Relaxed structures from a DFT study of these cases:
- an N vacancy with added 2 H near the interface of SiO2 on the polar faces of Al0.25Ga0.75N
- an N vacancy near the interface of SiO2 on the polar faces of Al0.25Ga0.75N

They can include metastable forms and reference structures, such as a clean host or a free molecule. Learned potentials proposed many of the starting structures, and made any amorphous part.

A periodic cell (Al20Ga59H8N74O73Si33, charge +2, net moment 1 μB), relaxed in r2SCAN:
267
Lattice="11.4786 0 0 -0.4415 11.4701 0 0.8757 -0.6175 24.9292" pbc="T T T"
N 2.341 8.899 0.409
N 8.554 7.272 0.533
N 4.669 11.14 0.576
N 9.46 4.245 0.693
N 3.363 5.784 0.737
N 0.219 6.501 0.703
N 5.464 8.019 0.683
N 7.267 2.007 0.828
N 1.088 3.458 0.847
N 6.329 5.054 0.794
N 10.797 9.634 0.848
N 7.828 10.41 0.837
N 1.913 0.467 0.853
N 10.413 1.197 0.921
N 4.187 2.771 0.866
Ga 10.368 7.784 1.25
Ga 4.126 9.384 1.212
Ga 6.839 0.185 1.336
Ga 3.783 0.93 1.283
Ga 8.131 5.506 1.33
Ga 1.972 7.101 1.266
Ga 7.265 8.61 1.329
Al 1.097 10.122 1.286
Ga 9.063 2.474 1.399
Ga 5.953 3.28 1.442
Ga 2.839 4.035 1.43
Ga 11.219 4.765 1.36
Al 5.061 6.288 1.429
Al 9.532 10.927 1.445
Al 0.634 1.725 1.451
N 10.333 7.808 3.222
N 4.155 9.322 3.214
N 1.155 10.069 3.199
N 6.824 0.195 3.284
N 3.773 0.959 3.26
N 0.678 1.739 3.314
N 9.027 2.508 3.338
N 11.23 4.78 3.296
N 8.096 5.546 3.282
N 5.053 6.322 3.305
N 2.029 7.106 3.254
N 7.205 8.576 3.266
N 9.498 10.883 3.313
N 5.952 3.317 3.364
N 2.863 4.089 3.354
Ga 1.997 0.421 3.866
Ga 10.373 1.221 3.918
Ga 7.255 1.992 3.939
Ga 4.176 2.757 3.938
Ga 9.459 4.304 3.946
Al 6.366 5.075 3.934
Al 3.308 5.841 3.925
Ga 0.224 6.572 3.888
Ga 8.573 7.325 3.914
Al 5.47 8.09 3.886
Al 2.433 8.852 3.887
Ga 10.838 9.589 3.87
Ga 7.709 10.372 3.902
Ga 4.62 11.124 3.895
Ga 1.088 3.529 3.959
N 1.984 0.446 5.816
N 10.368 1.226 5.85
N 6.364 5.081 5.83
N 3.278 5.862 5.827
N 5.458 8.129 5.795
N 2.457 8.847 5.818
N 10.83 9.607 5.819
N 7.24 1.968 5.874
N 4.161 2.768 5.881
N 1.051 3.561 5.892
N 9.506 4.331 5.888
N 0.249 6.558 5.855
N 8.574 7.35 5.862
N 7.673 10.406 5.851
N 4.651 11.12 5.871
Al 6.836 0.209 6.42
Ga 3.746 0.96 6.44
Ga 9.033 2.517 6.439
Al 1.98 7.093 6.446
Al 4.19 9.365 6.445
Ga 9.481 10.889 6.408
Ga 0.664 1.74 6.457
Ga 5.94 3.298 6.496
Ga 2.832 4.078 6.495
Al 11.246 4.821 6.486
Ga 8.123 5.564 6.524
Ga 5.045 6.351 6.536
Ga 10.363 7.828 6.468
Ga 7.221 8.605 6.497
Ga 1.109 10.138 6.458
N 6.861 0.245 8.307
N 1.991 7.098 8.342
N 9.478 10.888 8.339
N 3.729 1.002 8.409
N 0.696 1.709 8.4
N 9.032 2.518 8.358
N 2.863 4.049 8.445
N 11.251 4.82 8.38
N 10.333 7.844 8.415
N 4.236 9.373 8.38
N 1.106 10.217 8.444
N 5.901 3.336 8.461
N 8.065 5.539 8.476
N 5.082 6.363 8.544
N 7.172 8.577 8.469
Ga 10.353 1.222 8.929
Ga 2.44 8.877 8.948
Ga 7.712 10.382 8.939
Ga 4.664 11.198 8.858
Al 2.008 0.516 9.005
Ga 7.271 2.041 8.987
Al 4.155 2.781 8.969
Ga 9.477 4.295 9.022
Ga 10.774 9.627 8.995
Ga 1.073 3.516 9.058
Ga 3.283 5.835 9.139
Ga 0.225 6.608 9.053
Ga 8.564 7.323 9.098
Al 6.348 5.066 9.155
Al 5.45 8.124 9.179
H 5.408 -0.055 10.569
N 10.311 1.233 10.828
N 4.111 2.746 10.811
N 9.493 4.223 10.933
N 2.38 8.884 10.871
N 7.732 10.365 10.859
N 2.005 0.534 10.966
N 7.31 2.04 10.961
N 1.015 3.414 11.009
N 0.267 6.652 10.992
N 8.569 7.303 11.034
N 10.769 9.653 10.99
N 6.333 5.013 11.138
N 3.207 5.869 11.138
N 5.341 8.183 11.181
Ga 1.069 10.195 11.236
Ga 6.978 0.251 11.463
Al 9.078 2.498 11.547
Ga 11.254 4.816 11.549
Ga 9.456 10.942 11.479
Al 0.533 1.646 11.558
Ga 5.839 3.155 11.563
Al 1.947 7.187 11.636
Ga 7.243 8.593 11.626
Ga 3.75 1.099 11.728
Ga 2.764 3.995 11.68
Ga 8.198 5.485 11.693
Ga 10.339 7.834 11.777
Ga 5 6.268 11.9
Al 3.866 9.122 11.992
H 3.715 10.88 12.265
O 5.089 1.914 13.01
O 6.732 -0.301 13.138
O 11.618 0.876 13.097
O 9.265 2.124 13.228
H 2.87 3.733 13.178
O 2.744 8.272 13.229
O 11.398 5.159 13.318
H 10.491 8 13.296
O 8.692 5.196 13.401
O 7.577 8.824 13.391
O 4.993 6.21 13.74
O 8.924 11.047 13.705
Si 10.221 1.033 13.93
Si 7.39 10.3 13.965
Si 10.076 5.153 14.234
Si 5.14 2.089 14.657
O 4.079 9.867 14.689
O 6.295 3.211 14.923
Si 2.934 8.705 14.853
O 3.634 2.45 15.095
O 10.176 3.868 15.21
O 3.129 4.99 15.179
Si 4.311 6.114 15.204
O 10.044 6.413 15.27
O 6.687 10.229 15.428
O 5.487 0.757 15.461
O 10.625 1.333 15.454
O 3.518 7.462 15.623
O 1.155 3.12 15.669
O 1.622 9.188 15.654
Si 5.133 10.645 15.702
Si 2.698 3.564 15.802
Si 11.078 2.813 16.001
O 7.796 5.212 16.015
Si 7.149 3.723 16.223
Si 8.887 6.385 16.385
O 5.31 6.006 16.481
O 8.386 7.934 16.566
O 10.688 9.314 16.554
O 8.233 2.64 16.731
Si 0.747 9.101 17.042
O 4.639 10.294 17.195
Si 9.257 9.092 17.302
O 3.054 3.619 17.355
O 6.096 3.806 17.463
O 8.42 10.465 17.526
O 10.69 2.841 17.58
O 9.491 5.957 17.831
Si 5.704 5.318 17.905
O 0.94 7.708 17.877
O 1.208 10.302 18.049
Si 9.149 2.657 18.091
Si 3.08 4.412 18.745
O 6.988 5.918 18.722
Si 4.746 10.902 18.702
Si 8.308 -0.203 18.847
O 4.27 0.771 18.845
O 9.677 8.628 18.801
O 6.713 -0.113 18.898
O 8.954 1.268 18.865
O 4.428 5.304 18.886
O 1.808 5.389 18.887
Si 8.534 5.463 19.04
O 8.689 3.849 19.098
Si 1.373 6.904 19.231
Si 0.984 10.854 19.567
O 1.837 0.938 19.707
O 4.312 9.729 19.745
O 3.126 3.202 19.797
Si 3.302 1.608 19.856
O 2.645 7.645 19.909
O 10.923 10.686 19.991
Si 9.729 9.61 20.093
O 8.36 10.453 20.169
O 11.647 6.772 20.328
O 9.038 6.139 20.419
Si 3.146 9.009 20.615
O 1.885 10.03 20.637
Si 10.248 6.975 21.093
O 3.968 1.46 21.32
O 9.947 8.555 21.275
O 5.907 -0.284 22.012
O 3.577 8.685 22.167
Si 5.042 1.004 22.372
O 10.231 6.492 22.681
O 6.251 1.975 22.906
O 6.128 8.681 23.135
O 1.585 7.307 23.23
O 8.916 4.199 23.333
O 11.61 4.243 23.28
O 10.202 1.958 23.427
O 5.46 4.053 23.379
O 2.853 4.684 23.359
O 7.48 6.285 23.434
O 1.575 0.936 23.493
O 4.832 6.529 23.468
Si 2.678 8.426 23.511
Ga 6.054 10.418 23.547
O 8.229 -0.498 23.562
O 8.713 8.386 23.58
O 1.947 9.885 23.648
O 10.367 10.391 23.574
O 4.155 0.541 23.677
Ga 1.276 5.571 23.682
Si 9.07 6.835 23.739
Si 10.3 3.507 23.81
Ga 7.199 4.309 23.786
Ga 11.309 0.634 23.867
Si 4.291 5.052 23.884
Si 6.196 7.306 23.851
Si 2.697 -0.049 24.03
Si 8.899 9.925 23.994
H 8.168 1.359 24.732
H 1.984 2.839 24.75
H 5.114 2.211 24.778
H 11.617 9.107 24.756

A periodic cell (Al20Ga59H8N74O73Si33, charge +3), relaxed in r2SCAN:
267
Lattice="11.4786 0 0 -0.4415 11.4701 0 0.8757 -0.6175 24.9292" pbc="T T T"
N 2.307 8.842 0.446
N 8.501 7.179 0.494
N 4.644 11.078 0.638
N 9.411 4.171 0.675
N 6.252 4.915 0.731
N 3.308 5.732 0.704
N 0.165 6.453 0.694
N 5.428 7.947 0.677
N 1.044 3.413 0.832
N 10.76 9.562 0.838
N 1.881 0.428 0.878
N 10.391 1.151 0.916
N 7.231 1.907 0.928
N 4.136 2.72 0.945
N 7.79 10.348 0.898
Ga 8.041 5.414 1.241
Ga 1.927 7.033 1.241
Ga 10.302 7.715 1.22
Ga 4.097 9.299 1.176
Ga 3.742 0.877 1.26
Ga 11.164 4.713 1.319
Ga 7.231 8.511 1.274
Al 1.058 10.072 1.25
Ga 6.803 0.09 1.37
Al 0.602 1.683 1.439
Ga 9.045 2.412 1.379
Ga 2.789 4.002 1.402
Al 5.029 6.188 1.355
Al 9.522 10.875 1.411
Ga 5.909 3.206 1.473
N 8.06 5.461 3.245
N 1.994 7.021 3.241
N 10.299 7.737 3.215
N 7.192 8.477 3.233
N 4.126 9.226 3.228
N 1.128 9.998 3.181
N 3.731 0.894 3.283
N 0.64 1.678 3.31
N 9.023 2.439 3.337
N 2.827 4.025 3.345
N 11.198 4.71 3.275
N 5.029 6.24 3.268
N 9.504 10.82 3.294
N 5.917 3.257 3.393
N 6.797 0.105 3.542
Ga 1.94 0.347 3.825
Al 5.466 7.991 3.843
Al 2.385 8.759 3.849
Ga 7.78 10.203 3.848
Ga 4.506 11.015 3.799
Ga 10.355 1.15 3.924
Ga 7.262 2.021 3.911
Ga 4.138 2.705 3.914
Ga 1.058 3.465 3.932
Ga 9.434 4.247 3.917
Al 6.344 5.017 3.915
Al 3.287 5.771 3.892
Ga 0.192 6.496 3.856
Ga 8.549 7.223 3.889
Ga 10.824 9.51 3.85
Al 6.822 0.105 5.719
N 1.945 0.362 5.777
N 6.368 4.993 5.823
N 3.278 5.784 5.809
N 0.221 6.465 5.843
N 5.485 8.034 5.759
N 2.424 8.746 5.777
N 10.814 9.537 5.811
N 7.697 10.299 5.842
N 10.347 1.139 5.873
N 7.227 1.892 5.883
N 4.156 2.71 5.863
N 1.04 3.471 5.873
N 9.482 4.24 5.876
N 8.555 7.273 5.855
N 4.616 11.032 6.027
Ga 3.644 0.955 6.39
Ga 9.014 2.432 6.446
Al 11.227 4.716 6.448
Al 1.956 6.993 6.405
Ga 10.344 7.757 6.437
Al 4.159 9.18 6.371
Ga 1.1 10.055 6.426
Ga 0.653 1.658 6.451
Ga 5.935 3.219 6.493
Ga 2.814 4.002 6.461
Ga 8.124 5.491 6.518
Ga 5.059 6.265 6.501
Ga 7.225 8.536 6.523
Ga 9.476 10.804 6.45
Ga 4.618 11.064 8.245
N 11.253 4.678 8.345
N 1.989 6.98 8.313
N 4.236 9.209 8.293
N 3.715 0.928 8.381
N 0.741 1.602 8.4
N 9.007 2.423 8.37
N 2.88 3.936 8.412
N 10.334 7.786 8.386
N 1.157 10.129 8.395
N 9.504 10.803 8.399
N 5.926 3.256 8.461
N 8.093 5.48 8.484
N 5.126 6.297 8.509
N 7.204 8.553 8.514
N 6.761 0.109 8.92
Ga 10.388 1.167 8.9
Ga 0.178 6.486 8.924
Ga 2.448 8.779 8.888
Al 4.186 2.689 8.959
Ga 9.485 4.209 9.014
Ga 3.342 5.712 9.025
Ga 10.877 9.539 9.017
Al 2.032 0.388 9.057
Ga 7.278 2.01 9.093
Ga 1.1 3.405 9.058
Al 6.374 4.999 9.14
Ga 8.582 7.274 9.116
Al 5.487 8.063 9.177
Ga 7.81 10.283 9.16
H 6.468 0.039 9.9
N 10.403 1.245 10.778
N 4.181 2.69 10.801
N 0.228 6.521 10.85
N 2.475 8.693 10.807
N 9.529 4.172 10.939
N 1.071 3.303 11.043
N 3.279 5.735 11.021
N 10.991 9.55 10.985
N 2.074 0.4 11.072
N 7.359 2.029 11.064
N 6.368 4.975 11.103
N 8.599 7.302 11.056
N 7.952 10.383 11.122
Al 1.948 6.968 11.155
N 5.417 8.178 11.181
Al 9.158 2.461 11.528
Ga 11.298 4.728 11.521
Ga 9.779 10.913 11.451
H 4.242 10.994 11.471
Al 0.592 1.513 11.572
Ga 5.877 3.134 11.627
Ga 1.276 10.015 11.589
Ga 3.843 1.056 11.693
Ga 2.829 3.915 11.672
Ga 8.215 5.469 11.653
Ga 10.41 7.767 11.736
Ga 5.041 6.247 11.832
Ga 7.319 8.599 11.799
Al 3.937 9.21 11.824
Ga 7.562 0.426 12.07
O 11.334 0.393 12.98
O 9.021 1.573 13.109
O 5.088 1.86 13.059
O 2.55 9.592 13.109
H 2.959 3.771 13.182
O 11.429 5.222 13.25
H 10.58 7.941 13.252
O 8.713 5.218 13.353
O 6.317 11.016 13.365
O 5.005 6.052 13.64
O 7.43 8.651 13.614
Si 10.089 0.698 14.057
Si 10.105 5.222 14.164
Si 7.304 10.093 14.312
O 8.813 10.805 14.347
Si 5.201 2.232 14.688
O 6.363 3.392 14.698
O 3.369 7.738 14.679
Si 2.872 9.259 14.74
O 4.07 10.304 14.884
O 10.142 3.842 15.001
Si 4.176 6.353 14.999
O 3.721 2.675 15.145
O 3.031 5.213 15.235
O 10.113 6.471 15.203
O 10.719 1.392 15.342
O 5.695 1.024 15.623
O 1.161 3.226 15.572
O 6.541 10.154 15.733
Si 2.687 3.737 15.819
O 7.742 5.547 15.847
O 1.734 9.459 15.833
Si 11.083 2.898 15.891
Si 5.121 10.913 15.95
Si 7.102 4.046 16.019
Si 8.919 6.628 16.274
O 5.062 6.554 16.365
O 8.579 8.222 16.448
O 8.13 2.968 16.642
O 10.834 9.636 16.646
O 5.896 4.213 17.091
Si 0.857 9.374 17.212
Si 9.38 9.354 17.313
O 10.609 3.007 17.439
O 2.904 3.743 17.394
O 4.498 10.612 17.389
O 8.51 10.704 17.531
Si 5.566 5.691 17.684
O 9.434 6.168 17.735
Si 9.061 2.912 17.985
O 0.994 7.929 17.957
O 1.326 10.541 18.255
O 6.897 6.187 18.503
O 4.352 5.549 18.725
O 8.857 1.534 18.773
Si 3.052 4.576 18.76
O 9.749 8.873 18.82
Si 5.226 -0.423 18.927
Si 8.369 0.007 18.857
Si 8.42 5.714 18.916
O 6.783 -0.062 18.97
O 8.595 4.1 18.991
O 1.765 5.533 18.954
O 4.402 0.94 19.213
Si 1.343 7.054 19.299
Si 1.563 -0.405 19.797
O 4.381 9.767 19.845
O 3.242 3.421 19.857
O 2.603 7.768 20.02
O 1.993 1.134 20.055
Si 3.455 1.856 20.166
Si 9.81 9.812 20.153
O 8.501 10.745 20.188
O 11.055 10.836 20.184
O 8.896 6.395 20.296
O 11.552 6.914 20.313
Si 3.2 9.093 20.724
O 2.012 10.188 20.824
Si 10.137 7.111 21.054
O 9.886 8.696 21.303
O 4.219 1.914 21.596
O 5.826 -0.19 22.041
O 3.622 8.691 22.25
Si 5.227 1.186 22.6
O 10.099 6.48 22.581
O 5.366 4.223 23.198
O 1.543 7.319 23.248
O 6.137 8.674 23.169
O 11.49 4.271 23.267
O 2.759 4.708 23.34
O 10.186 1.913 23.396
O 6.415 1.959 23.405
O 8.787 4.12 23.373
O 7.398 6.275 23.387
O 1.575 0.89 23.49
O 4.676 6.636 23.531
Si 2.689 8.381 23.548
Ga 6.036 10.417 23.474
O 8.211 -0.524 23.627
O 8.712 8.346 23.641
Ga 7.026 3.743 23.694
Ga 1.19 5.575 23.651
Si 8.954 6.754 23.683
O 1.973 9.852 23.719
O 10.345 10.351 23.651
O 4.176 0.574 23.772
Ga 11.303 0.604 23.848
Si 10.213 3.468 23.777
Si 4.212 5.094 23.82
Si 6.149 7.258 23.818
Si 2.721 -0.064 24.038
Si 8.869 9.879 24.03
H 1.949 2.789 24.735
H 11.585 9.028 24.745
H 8.063 1.228 24.83
H 5.127 2.152 24.86

A periodic cell (Al20Ga59H8N74O73Si33, charge +3), relaxed in r2SCAN:
267
Lattice="11.4786 0 0 -0.4415 11.4701 0 0.8757 -0.6175 24.9292" pbc="T T T"
N 8.467 7.181 0.489
N 2.271 8.84 0.451
N 4.596 11.066 0.585
N 9.378 4.163 0.679
N 6.215 4.905 0.744
N 3.269 5.724 0.715
N 0.134 6.45 0.697
N 5.394 7.942 0.68
N 1.01 3.402 0.84
N 10.727 9.566 0.836
N 7.757 10.328 0.834
N 1.844 0.413 0.881
N 10.349 1.139 0.921
N 7.198 1.909 0.864
N 4.106 2.71 0.971
Ga 8.006 5.412 1.23
Ga 1.894 7.035 1.244
Ga 10.267 7.717 1.207
Ga 4.067 9.306 1.193
Ga 6.766 0.089 1.32
Ga 3.715 0.856 1.276
Ga 11.128 4.706 1.315
Ga 7.193 8.52 1.28
Al 1.022 10.067 1.267
Al 0.565 1.668 1.439
Ga 8.99 2.399 1.375
Ga 2.756 3.991 1.411
Al 4.993 6.184 1.358
Al 9.462 10.862 1.408
Ga 5.889 3.183 1.482
N 8.015 5.467 3.232
N 1.952 7.033 3.249
N 10.258 7.739 3.205
N 7.138 8.5 3.242
N 4.085 9.246 3.233
N 1.078 9.998 3.197
N 6.752 0.106 3.303
N 3.704 0.872 3.296
N 0.606 1.668 3.313
N 8.955 2.426 3.334
N 11.152 4.71 3.275
N 4.983 6.238 3.271
N 9.429 10.812 3.296
N 5.89 3.228 3.406
N 2.783 4.024 3.357
Ga 1.917 0.343 3.834
Ga 0.148 6.5 3.841
Al 5.408 8.003 3.833
Ga 10.763 9.517 3.834
Ga 10.302 1.146 3.888
Ga 7.194 1.901 3.923
Ga 4.1 2.687 3.9
Ga 1.01 3.46 3.919
Ga 9.374 4.233 3.888
Al 6.3 5 3.889
Al 3.24 5.774 3.886
Ga 8.496 7.239 3.853
Al 2.355 8.776 3.854
Ga 7.648 10.284 3.864
Ga 4.552 11.038 3.879
N 1.903 0.362 5.813
N 10.3 1.146 5.842
N 6.307 5.004 5.801
N 3.213 5.795 5.811
N 0.178 6.481 5.841
N 8.507 7.273 5.823
N 5.404 8.047 5.767
N 2.378 8.765 5.81
N 10.767 9.54 5.809
N 7.617 10.327 5.842
N 7.181 1.88 5.879
N 4.097 2.7 5.865
N 0.981 3.476 5.867
N 9.431 4.249 5.853
N 4.582 11.036 5.952
Al 6.8 0.129 6.393
Ga 3.647 0.913 6.372
Ga 0.59 1.663 6.427
Ga 8.972 2.441 6.407
Ga 5.886 3.221 6.438
Ga 2.758 4.002 6.425
Al 11.17 4.732 6.418
Al 1.906 7.014 6.407
Ga 10.287 7.759 6.406
Ga 7.169 8.529 6.448
Al 4.112 9.241 6.384
Ga 1.042 10.056 6.43
Ga 9.419 10.814 6.387
Ga 8.067 5.493 6.469
Ga 4.995 6.268 6.468
N 6.786 0.153 8.344
N 8.964 2.428 8.347
N 11.18 4.713 8.317
N 1.925 7.019 8.349
N 9.416 10.816 8.339
N 3.655 0.94 8.399
N 0.64 1.622 8.394
N 5.857 3.26 8.421
N 2.801 3.962 8.383
N 8.022 5.478 8.437
N 10.26 7.789 8.365
N 7.125 8.517 8.44
N 4.154 9.246 8.374
N 5.046 6.283 8.492
N 1.064 10.129 8.476
Ga 4.554 11.093 8.509
Ga 10.297 1.147 8.913
Al 4.113 2.727 8.9
Ga 0.105 6.503 8.919
Ga 2.37 8.79 8.941
Ga 7.659 10.302 8.948
Al 1.948 0.437 8.993
Ga 7.202 1.964 8.957
Ga 1.017 3.44 9.001
Ga 9.411 4.214 8.964
Ga 3.261 5.724 9.017
Ga 10.715 9.554 8.973
Al 6.316 4.989 9.084
Ga 8.507 7.26 9.056
Al 5.435 8.03 9.117
N 4.087 2.758 10.749
N 10.28 1.17 10.826
N 0.141 6.546 10.849
N 9.432 4.159 10.882
N 7.695 10.315 10.885
N 1.991 0.457 10.996
N 7.242 1.974 10.957
N 0.979 3.358 10.962
N 3.189 5.77 11.028
N 8.53 7.264 11.006
N 2.35 8.763 11.044
N 10.743 9.59 10.975
N 6.313 4.957 11.057
N 5.361 8.116 11.124
Al 1.844 6.979 11.248
H 4.255 11.032 11.237
Ga 1.028 10.123 11.279
Al 0.504 1.612 11.541
Al 9.046 2.455 11.508
Ga 5.8 3.137 11.536
Ga 11.183 4.729 11.493
Ga 9.449 10.883 11.491
Ga 7.102 0.248 11.602
Ga 3.708 1.148 11.615
Ga 2.713 3.947 11.643
Ga 8.156 5.44 11.635
Ga 10.305 7.756 11.73
Ga 7.243 8.54 11.664
Al 4.001 9.232 11.748
Ga 4.975 6.199 11.783
O 4.994 1.844 12.988
O 11.619 0.954 13.122
H 2.834 3.703 13.144
O 9.188 2.104 13.197
O 11.368 5.184 13.231
H 10.516 7.934 13.237
O 6.229 11.043 13.187
O 8.673 5.227 13.34
O 3.429 9.889 13.419
O 7.559 8.803 13.452
O 5.017 5.939 13.588
O 8.959 11.053 13.595
H 4.083 10.581 13.661
Si 10.207 1.085 13.919
Si 7.464 10.299 14.001
Si 10.058 5.22 14.17
Si 5.137 2.107 14.646
O 3.251 7.539 14.55
O 6.365 3.18 14.799
Si 4.164 6.201 14.935
Si 3.226 9.051 15.034
O 3.684 2.572 15.148
O 10.148 3.935 15.139
O 3.021 5.082 15.181
O 10.052 6.517 15.161
O 5.41 0.695 15.369
O 10.547 1.412 15.451
O 4.643 9.55 15.527
O 7.049 10.543 15.534
O 1.132 3.14 15.635
Si 2.661 3.638 15.832
O 7.758 5.459 15.875
O 1.928 9.434 15.871
Si 11.039 2.902 15.978
Si 7.119 3.944 16.073
Si 5.526 10.812 16.06
O 5.052 6.486 16.283
Si 8.922 6.592 16.305
O 8.619 8.194 16.567
O 10.895 9.63 16.696
O 8.13 2.888 16.761
O 5.895 4.177 17.108
Si 0.939 9.355 17.228
O 2.942 3.722 17.39
Si 9.443 9.325 17.427
O 10.626 3.04 17.536
Si 5.601 5.683 17.642
O 5.264 10.774 17.599
O 9.475 6.085 17.735
O 8.513 10.625 17.766
O 1.056 7.901 17.952
Si 9.092 2.893 18.095
O 1.476 10.523 18.226
O 6.935 6.192 18.454
Si 3.126 4.575 18.741
O 4.385 5.599 18.679
O 9.009 1.516 18.9
Si 8.444 5.704 18.933
O 9.91 8.838 18.901
O 1.839 5.52 18.953
Si 8.533 -0.002 19.127
O 8.578 4.09 19.069
Si 5.515 -0.396 19.179
O 4.54 0.891 19.279
Si 1.396 7.03 19.313
O 7 0.032 19.57
Si 1.743 -0.381 19.762
O 3.41 3.434 19.825
O 2.097 1.184 19.948
O 4.542 9.687 19.852
O 2.621 7.81 20.024
Si 3.567 1.867 20.158
Si 10.039 9.765 20.245
O 11.27 10.79 20.194
O 8.925 6.44 20.282
O 11.604 6.797 20.306
O 8.774 10.733 20.392
Si 3.314 9.09 20.741
O 2.24 10.296 20.802
Si 10.209 7.048 21.076
O 10.13 8.638 21.371
O 4.238 1.938 21.619
O 5.72 -0.23 22.089
O 3.641 8.651 22.271
Si 5.203 1.18 22.644
O 10.089 6.401 22.586
O 6.143 8.64 23.143
O 5.332 4.185 23.226
O 1.525 7.314 23.243
O 11.479 4.245 23.283
O 2.733 4.702 23.337
O 6.419 1.935 23.411
O 10.156 1.906 23.387
O 8.76 4.107 23.383
O 7.376 6.251 23.397
O 1.534 0.884 23.498
O 4.66 6.611 23.537
Ga 5.992 10.376 23.497
O 8.174 -0.56 23.565
O 8.727 8.323 23.558
Si 2.671 8.377 23.555
O 10.317 10.35 23.614
Ga 7.001 3.726 23.715
Ga 1.166 5.567 23.659
Si 8.935 6.735 23.674
O 1.976 9.861 23.679
O 4.121 0.637 23.804
Si 10.188 3.456 23.784
Si 4.184 5.077 23.833
Si 6.129 7.24 23.823
Ga 11.262 0.595 23.855
Si 2.69 -0.06 24.044
Si 8.841 9.856 23.98
H 1.916 2.776 24.742
H 11.552 9.041 24.742
H 8.031 1.267 24.766
H 5.082 2.145 24.887
